{"compound": "amorphous MoO3 with 4.1 OH per nm² (a model of molybdenum's native oxide), carrying the product of MoOCl4 → MoOCl3* + Cl*", "system": "reaction MoOCl3* + H2 → MoHOCl2* + HCl, lateral cell area: 1.46 nm²", "method": "r²SCAN+rVV10", "remark": "one patch of a glass that a learned potential made; the precursor's own reaction is doubtful", "length of the Mo-H bond created by the reaction, measured in the product [Å]": 1.70}
{"compound": "amorphous Si3N4 with 4.3 NH2 and 4.3 NH per nm², carrying the product of N-H* + Ru(EtCp)(NC4H4) → N-Ru(EtCp)* + pyrrole", "system": "reaction Ru(EtCp)* + H2 → RuH(EtCp)* + H* (with that H on an atom that held the fragment), lateral cell area: 1.16 nm²", "method": "r²SCAN+rVV10", "remark": "one patch of a glass that a learned potential made; the precursor's own reaction is doubtful; the slab has a lower form", "dTS(H–N) of the bond formed in the reaction [Å]": 1.51, "dTS(Ru–H) of the bond formed in the reaction [Å]": 1.73, "interatomic H–H distance at the TS for a bond that breaks [Å]": 0.96, "lower bound for the imaginary normal-mode frequency of the first-order saddle point [cm-1]": 849, "ZPE(TS) − ZPE(separated reactants) [eV]": 0.11}
{"compound": "bare Cu(111)", "system": "reaction [C2H3O2]* + Ru(chd)(CO)3 → [C2H3O2]Ru(chd)(CO)2* + CO (Ru(chd)(CO)3 = tricarbonyl(1,3-cyclohexadiene)ruthenium) at a full inhibitor layer of acetic acid (bound by AcOH → C2H3O2* + ½ H2; 6.7 per nm²), 1.48 nm² cell, gas at 10 Pa", "method": "transition-state theory on r²SCAN+rVV10", "remark": "not checked against measurements; an unconfirmed saddle; with estimated vibrations", "Arrhenius Ea of the reaction from the adsorbed state at 250 °C [eV]": 2.14, "log10 of the prefactor of the reaction from the adsorbed state in s⁻¹ at 250 °C": 14.1, "base-10 logarithm of the unimolecular rate constant from the adsorbed state in s⁻¹ at 250 °C": -6.6, "decadic logarithm of the reverse reaction rate constant, k in s⁻¹, at 250 °C": 6.3, "log10 of the reaction probability per surface collision at 250 °C": -21.8}
{"compound": "clean cobalt (0001) surface", "system": "reaction HfCp2Me2 → Hf(C5H5)2Me* + Me* (HfCp2Me2 = bis(cyclopentadienyl)dimethylhafnium), lateral cell area: 0.84 nm²", "method": "RPBE//r²SCAN+rVV10", "remark": "not checked against measurements", "reaction energy before product desorption, relative to the separated reactants, with the surface annealed [eV]": 0.78}